amorphous Hf2Si2O5N2, reaction Hf-O + H2 → Hf-H + H-O of one molecule with one Hf-O bond, at one 2.33 Å bond picked as typical, with the attacked Hf bonded to 5 O and 2 N, and the leaving O to 1 Si and 2 Hf at angles of 87° and 108° to the bond / PBE0-D3(BJ) on r²SCAN+rVV10 geometries (remark: barely checked against measurements; a learned potential made the glass; probably about 0.2 eV too low, to judge by coupled cluster on molecules; the search is unsure in glasses with a metal; the attacked bond doesn't fully break) / transition-state energy (relative to the free gas and the empty glass): 1.60 eV
a-SiC:H with 42 at.% H (modeled as Si40C44H60), reaction Si-H + HBr → Si-Br + H2 of one molecule with one Si-H bond, one site selected for low TS energy, d(Si–H) = 1.49 Å, attacked Si with 1 H and 3 C neighbors, leaving H with 1 Si / rev-vdW-DF2 on r²SCAN+rVV10 geometries (remark: barely checked against measurements; the glass is a bond-switching model; probably about 0.2 eV too low, to judge by coupled cluster on molecules) / transition-state energy (relative to the free gas and the empty glass): 0.57 eV / activation barrier (from the molecule's lowest state beside the bond): 0.54 eV
vitreous La2O3, reaction La-O + H2 → La-H + H-O of one molecule with one La-O bond, single reaction site chosen for low E_TS and low E_product, 2.39 Å bond, first shell of attacked La: 6 O, of leaving O: 3 La, θ at O = 105° and 106° relative to the bond / r²SCAN on r²SCAN+rVV10 geometries (remark: barely checked against measurements; a learned potential made the glass; probably about 0.2 eV too low, to judge by coupled cluster on molecules; the search is unsure in glasses with a metal; the attacked bond doesn't fully break) / transition-state energy (relative to the free gas and the empty glass): 0.33 eV / activation barrier (from the molecule's lowest state beside the bond): 0.13 eV
amorphous SiOCN (hydrogen content 11 at.%, cell composition Si40O40N18C10H14), reaction Si-C + HCl → Si-Cl + H-C of one molecule with one Si-C bond, site selected as typical, Si–C distance 1.88 Å, first shell of 2 O and 2 C for the attacked Si, 2 H and 2 Si for the leaving C, Si–C–neighbor angles 106°, 107°, 120° / rev-vdW-DF2 on r²SCAN+rVV10 geometries (remark: barely checked against measurements; the glass is a bond-switching model; probably about 0.2 eV too low, to judge by coupled cluster on molecules) / transition-state energy (relative to the free gas and the empty glass): 1.62 eV / activation barrier (from the molecule's lowest state beside the bond): 2.05 eV
amorphous ZnSnO3, reaction Zn-O + NH3 → Zn-NH2 + H-O of one molecule with one Zn-O bond, at one 1.92 Å bond picked for a low transition state, with the attacked Zn bonded to 4 O, and the leaving O to 2 Zn and 1 Sn at angles of 123° and 125° to the bond / PBE0-D3(BJ) on r²SCAN+rVV10 geometries (remark: barely checked against measurements; a learned potential made the glass; other bonds change too; probably about 0.2 eV too low, to judge by coupled cluster on molecules; the search is unsure in glasses with a metal; the attacked bond doesn't fully break) / transition-state energy (relative to the free gas and the empty glass): 0.89 eV
vitreous GeSe2, reaction Ge-Se + HBr → Ge-Br + H-Se of one molecule with one Ge-Se bond, averaged over 3 representative bonds / r²SCAN on r²SCAN+rVV10 geometries (remark: barely checked against measurements; a learned potential made the glass; probably about 0.2 eV too low, to judge by coupled cluster on molecules; at some sites the attacked bond doesn't fully break; at some sites a higher saddle may lie on the way) / transition-state energy (relative to the free gas and the empty glass): 1.30 eV / activation barrier (from the molecule's lowest state beside the bond): 0.94 eV
vitreous GeSe, reaction Ge-Ge + HF → Ge-F + H-Ge of one molecule with one Ge-Ge bond, at one 2.5 Å bond picked for a low product, with the attacked Ge bonded to 3 Se and 1 Ge, and the leaving Ge to 4 Ge at angles of 82°, 107° and 112° to the bond / PBE0-D3(BJ) on r²SCAN+rVV10 geometries (remark: barely checked against measurements; a learned potential made the glass; probably about 0.2 eV too low, to judge by coupled cluster on molecules) / transition-state energy (relative to the free gas and the empty glass): 1.40 eV / activation barrier (from the molecule's lowest state beside the bond): 1.25 eV
vitreous HfSiO4, reaction Si-O + NH3 → Si-NH2 + H-O of one molecule with one Si-O bond, single 1.6 Å bond picked for low TS energy, attacked Si 4-fold coordinated by O, leaving O 2-fold coordinated by Si, bond angle at that O 130° / rev-vdW-DF2 on r²SCAN+rVV10 geometries (remark: barely checked against measurements; a learned potential made the glass; probably about 0.2 eV too low, to judge by coupled cluster on molecules; the search is unsure in glasses with a metal; the attacked bond doesn't fully break) / transition-state energy (relative to the free gas and the empty glass): 0.36 eV
borophosphosilicate glass with three B and two P to 14 Si (modelled as Si28B6P4O75), reaction P=O + HCl → P(Cl)-OH of one molecule with one P=O bond, lowest found in a search over such bonds / r²SCAN on r²SCAN+rVV10 geometries (remark: barely checked against measurements; the glass is a bond-switching model; probably about 0.2 eV too low, to judge by coupled cluster on molecules; the molecule may have easier ways to react) / transition-state energy (relative to the free gas and the empty glass): 0.79 eV
α-cristobalite SiO2(101) with 4.9 single silanols per nm², reaction Ga-O-H* + Ti(OMe)4 → Ga-O-Ti(OMe)3* + MeOH (next cycle's ligand exchange; following O-H* + GaMe3 → O-GaMe2* + CH4 and then O-GaMe2* + H2O → O-GaMe(OH)* + CH4 and then O-GaMe(OH)* + H2O → O-Ga(OH)2* + CH4; the grafted Ga is bonded to one O and one OH of the surface), 1.63 nm² cell / HSE06-D3(BJ)//r²SCAN+rVV10 (remark: r2SCAN+rVV10 missed its lab check on barriers; the reference surface relaxed to a lower form; the starting fragment isn't quite the equation's) / transition-state energy (relative to the separated reactants): -1.04 eV / reverse barrier (from the adsorbed products): 0.21 eV
vitreous ZrSiO4, reaction Zr-O + NH3 → Zr-NH2 + H-O of one molecule with one Zr-O bond, attack on Zr bonded to 6 O, cleaving one typical 1.99 Å bond to O that links 3 Zr, at 107° and 119° to that bond / rev-vdW-DF2 on r²SCAN+rVV10 geometries (remark: barely checked against measurements; a learned potential made the glass; other bonds change too; probably about 0.2 eV too low, to judge by coupled cluster on molecules; the search is unsure in glasses with a metal; the attacked bond doesn't fully break) / transition-state energy (relative to the free gas and the empty glass): 2.06 eV / activation barrier (from the molecule's lowest state beside the bond): 1.71 eV
vitreous As2Se3, reaction As-As + HF → As-F + H-As of one molecule with one As-As bond, representative 2.52 Å As–As bond, attacked As with 2 Se + 1 As neighbours, leaving As with 2 Se + 1 As at 93° and 106° to the bond / PBE0-D3(BJ) on r²SCAN+rVV10 geometries (remark: barely checked against measurements; a learned potential made the glass; probably about 0.2 eV too low, to judge by coupled cluster on molecules; the highest of 3 saddles; a higher saddle may lie on the way) / transition-state energy (relative to the free gas and the empty glass): 1.63 eV / activation barrier (from the molecule's lowest state beside the bond): 1.63 eV
organosilicate glass (SiCOH) with 25% of its bridges as Si-CH2-Si (Si32C16O48H32 model), reaction Si-C + H2S → Si-SH + H-C of one molecule with one Si-C bond, for one 1.9 Å Si–C bond selected for low product energy, attacked Si coordinated by 1 O and 3 C, leaving C by 2 H and 2 Si, at 108°, 109° and 117° to the breaking bond / rev-vdW-DF2 on r²SCAN+rVV10 geometries (remark: barely checked against measurements; the glass is a bond-switching model; probably about 0.2 eV too low, to judge by coupled cluster on molecules) / transition-state energy (relative to the free gas and the empty glass): 2.39 eV / activation barrier (from the molecule's lowest state beside the bond): 2.40 eV
silicon-rich hydrogenated amorphous silicon nitride (SiN:H) with 13% H (modelled as Si52N56H16), reaction Si-N + HBr → Si-Br + H-N of one molecule with one Si-N bond, at one 1.75 Å bond picked as typical, with the attacked Si bonded to 1 H and 3 N, and the leaving N to 3 Si at angles of 108° and 133° to the bond / r²SCAN on r²SCAN+rVV10 geometries (remark: barely checked against measurements; the glass is a bond-switching model; probably about 0.2 eV too low, to judge by coupled cluster on molecules; the highest of 2 saddles) / transition-state energy (relative to the free gas and the empty glass): 2.69 eV / activation barrier (from the molecule's lowest state beside the bond): 0.52 eV
OH-containing amorphous SiO2 (OH/Si molar ratio 1/6, cell composition Si36O75H6), reaction Si-O + HBr → Si-Br + H-O of one molecule with one Si-O bond, attack on Si bonded to 4 O, cleaving one typical 1.61 Å bond to O that bridges 2 Si at 170° / r²SCAN on r²SCAN+rVV10 geometries (remark: barely checked against measurements; the glass is a bond-switching model; probably about 0.2 eV too low, to judge by coupled cluster on molecules; the attacked bond doesn't fully break; a higher saddle may lie on the way) / transition-state energy (relative to the free gas and the empty glass): 2.17 eV / activation barrier (from the molecule's lowest state beside the bond): 2.08 eV
vitreous GeS2, reaction Ge-S + H2S → Ge-SH + H-S of one molecule with one Ge-S bond, single 2.15 Å bond picked for low TS energy, attacked Ge 3-fold coordinated by S, leaving S 2-fold coordinated by Ge, bond angle at that S 105° / r²SCAN on r²SCAN+rVV10 geometries (remark: barely checked against measurements; a learned potential made the glass; probably about 0.2 eV too low, to judge by coupled cluster on molecules; the attacked bond doesn't fully break) / transition-state energy (relative to the free gas and the empty glass): 0.01 eV / activation barrier (from the molecule's lowest state beside the bond): 0.82 eV
Mo(110) clean surface, reaction RuCp2 → Ru(C5H5)* + C5H5* (dissociative adsorption), A = 1.12 nm² per surface cell / RPBE//r²SCAN+rVV10 (remark: r2SCAN+rVV10 missed its lab check on barriers; a higher saddle may lie on the way; a lower path may exist; the saddle covers only a later part of the step) / transition-state energy (relative to the separated reactants): -0.06 eV
vitreous La2Si2O7, reaction Si-O + HCl → Si-Cl + H-O of one molecule with one Si-O bond, at one typical 1.69 Å bond of the attacked SiO4 unit, leaving O shared by 2 Si and 1 La, its other bonds at 90° and 135° to this one / rev-vdW-DF2 on r²SCAN+rVV10 geometries (remark: barely checked against measurements; a learned potential made the glass; other bonds change too; probably about 0.2 eV too low, to judge by coupled cluster on molecules; the search is unsure in glasses with a metal; the highest of 3 saddles; leaves out any barrier to the bond's final parting; includes a lasting rearrangement of the glass) / transition-state energy (relative to the free gas and the empty glass): 3.34 eV
vitreous LaAlO3, reaction Al-O + H2 → Al-H + H-O of one molecule with one Al-O bond, at one typical 1.78 Å bond of the attacked AlO4 unit, leaving O shared by 2 Al and 1 La, its other bonds at 114° and 122° to this one / PBE0-D3(BJ) on r²SCAN+rVV10 geometries (remark: barely checked against measurements; a learned potential made the glass; other bonds change too; probably about 0.2 eV too low, to judge by coupled cluster on molecules; the search is unsure in glasses with a metal) / transition-state energy (relative to the free gas and the empty glass): 2.11 eV
hydroxylated rutile SnO2(110), with 4.7 terminal OH and 4.7 bridging OH per nm², etch step *Sn + *OH + HCl(g) + H2O(g) → *Sn-Cl + H2O(g) + H2O(g) (HCl turning OH into H2O, with H2O as the proton's relay), simulation cell of 1.29 nm² / RPBE//r²SCAN+rVV10 (remark: not checked against measurements; a barrierless path may exist; sensitive to the slab's thickness) / transition-state energy (relative to the separated reactants): 0.54 eV / reverse barrier (from the adsorbed products): 1.05 eV / overall barrier (largest rise from any state to a later one, desorption included): 0.88 eV
organosilicate glass (SiCOH) with CH3/Si = 1/3 (Si30C10O55H30 model), reaction Si-CH3 + HBr → Si-Br + CH4 of one molecule with one Si-CH3 bond, minimum over the sampled bonds of this type / r²SCAN+rVV10 (remark: barely checked against measurements; the glass is a bond-switching model; probably about 0.2 eV too low, to judge by coupled cluster on molecules) / transition-state energy (relative to the free gas and the empty glass): 1.31 eV
vitreous Ta3N5, reaction Ta-N + H2 → Ta-H + H-N of one molecule with one Ta-N bond, attack on Ta bonded to 6 N, cleaving one typical 2.18 Å bond to N that links 3 Ta, at 92° and 95° to that bond / rev-vdW-DF2 on r²SCAN+rVV10 geometries (remark: barely checked against measurements; a learned potential made the glass; probably about 0.2 eV too low, to judge by coupled cluster on molecules; the search is unsure in glasses with a metal; the attacked bond doesn't fully break) / transition-state energy (relative to the free gas and the empty glass): 1.96 eV
hydrogenated a-Si containing 10 atomic percent hydrogen (represented by H12Si108), reaction Si-Si + CH3OH → Si-OCH3 + H-Si of one molecule with one Si-Si bond, one scissile bond of 2.47 Å, chosen for a low-energy TS, Si under attack linked to 4 Si, leaving-group Si linked to 4 Si at 102°, 104° and 135° to the scissile bond / rev-vdW-DF2 on r²SCAN+rVV10 geometries (remark: barely checked against measurements; a learned potential made the glass; other bonds change too; some cells of the glass have a lower form; probably about 0.2 eV too low, to judge by coupled cluster on molecules; the highest of 3 saddles) / transition-state energy (relative to the free gas and the empty glass): 0.43 eV
amorphous Si2N2O with 1.7 NH2, 3.4 OH and 3.4 NH per nm², etch step (*NH)2(*O)Si(OH) + HF(g) + NH3(g) → (*NH)2(*O)SiF + H2O(g) + NH3(g) (HF replacing OH, with NH3 as the proton's relay), at the Si that starts bonded to O at 1.62, O at 1.66, N at 1.70 and N at 1.73 Å, whose 1.62 Å bond breaks, 1.18 nm² cell / HSE06-D3(BJ)//r²SCAN+rVV10 (remark: r2SCAN+rVV10 missed its lab check on barriers; a higher saddle may lie on the way; its edge-sharing tetrahedra may be unusually reactive; one patch of a glass that a learned potential made; one site of one small amorphous model; the saddle covers only a later part of the step; the surface is metastable, as it has a lower form) / transition-state energy (relative to the separated reactants): -0.23 eV
vitreous Si4O5N2, reaction Si-O + HCl → Si-Cl + H-O of one molecule with one Si-O bond, for one representative 1.64 Å Si–O bond, attacked Si coordinated by 3 O and 1 N, leaving O by 2 Si, Si–O–Si angle 117° / r²SCAN on r²SCAN+rVV10 geometries (remark: barely checked against measurements; a learned potential made the glass; probably about 0.2 eV too low, to judge by coupled cluster on molecules) / transition-state energy (relative to the free gas and the empty glass): 2.11 eV / activation barrier (from the molecule's lowest state beside the bond): 0.93 eV
vitreous TiSi2O6, reaction Si-O + H2O → Si-OH + H-O of one molecule with one Si-O bond, breaking one 1.64 Å bond picked to give a low-energy product, where the target Si has 4 bonds to O and the outgoing O has 1 to Si and 1 to Ti, meeting at 140° / rev-vdW-DF2 on r²SCAN+rVV10 geometries (remark: barely checked against measurements; a learned potential made the glass; probably about 0.2 eV too low, to judge by coupled cluster on molecules; the search is unsure in glasses with a metal) / transition-state energy (relative to the free gas and the empty glass): 0.19 eV
amorphous SiBCN (hydrogen content 8 at.%, cell composition Si28B24N54C8H10), reaction Si-N + CH3OH → Si-OCH3 + H-N of one molecule with one Si-N bond, attack on Si bonded to 4 N, cleaving one typical 1.75 Å bond to N that links 3 Si, at 99° and 125° to that bond / PBE0-D3(BJ) on r²SCAN+rVV10 geometries (remark: barely checked against measurements; the glass is a bond-switching model; other bonds change too; this glass's gap and easiest reactions may be those of defects; probably about 0.2 eV too low, to judge by coupled cluster on molecules; the attacked bond doesn't fully break) / transition-state energy (relative to the free gas and the empty glass): 2.96 eV / activation barrier (from the molecule's lowest state beside the bond): 3.87 eV
vitreous WO3, reaction W-O + NH3 → W-NH2 + H-O of one molecule with one W-O bond, 1.69 Å W–O, a typical choice, attacked W with 6 O around it, leaving O with 1 W around it / r²SCAN+rVV10 (remark: barely checked against measurements; a learned potential made the glass; its cells are open ones, with large voids; probably about 0.2 eV too low, to judge by coupled cluster on molecules; the search is unsure in glasses with a metal; the attacked bond doesn't fully break) / transition-state energy (relative to the free gas and the empty glass): 0.87 eV
borosilicate glass with a 4:15 molar ratio of boron to silicon (model composition Si30B8O72), reaction Si-O + HCl → Si-Cl + H-O of one molecule with one Si-O bond, attack on Si bonded to 4 O, cleaving one typical 1.62 Å bond to O that bridges 2 Si at 130° / PBE0-D3(BJ) on r²SCAN+rVV10 geometries (remark: barely checked against measurements; the glass is a bond-switching model; probably about 0.2 eV too low, to judge by coupled cluster on molecules; the highest of 2 saddles) / transition-state energy (relative to the free gas and the empty glass): 1.56 eV / activation barrier (from the molecule's lowest state beside the bond): 0.88 eV
vitreous SrTiO3, reaction Sr-O + H2 → Sr-H + H-O of one molecule with one Sr-O bond, for cleavage of one typical Sr–O bond of length 2.59 Å, Sr center bound to 7 O, departing O bound to 1 Ti and 3 Sr, angles at O of 89°, 97° and 110° to the bond / rev-vdW-DF2 on r²SCAN+rVV10 geometries (remark: barely checked against measurements; a learned potential made the glass; other bonds change too; probably about 0.2 eV too low, to judge by coupled cluster on molecules; the search is unsure in glasses with a metal; reducing the cations instead may be far more favourable; the attacked bond doesn't fully break) / transition-state energy (relative to the free gas and the empty glass): 1.42 eV / activation barrier (from the molecule's lowest state beside the bond): 0.86 eV
GaAs(001)-β2(2×4), clean, reaction PH2C(CH3)3(g) → PHC(CH3)3* + H* (dissociative adsorption) at the two atoms of one dimer (bare As and bare As), dimer in the top layer, surface cell of 2.55 nm² / ωB97M-V//r²SCAN+rVV10 (remark: r2SCAN+rVV10 missed its lab check on barriers) / transition-state energy (relative to the separated reactants): 0.66 eV / reverse barrier (from an intermediate): 1.26 eV
vitreous TeO2, reaction Te-O + NH3 → Te-NH2 + H-O of one molecule with one Te-O bond, attack on Te bonded to 4 O, cleaving one typical 1.99 Å bond to O that bridges 2 Te at 126° / r²SCAN+rVV10 (remark: barely checked against measurements; a learned potential made the glass; probably about 0.2 eV too low, to judge by coupled cluster on molecules; a higher saddle may lie on the way) / transition-state energy (relative to the free gas and the empty glass): 1.10 eV / activation barrier (from the molecule's lowest state beside the bond): 1.37 eV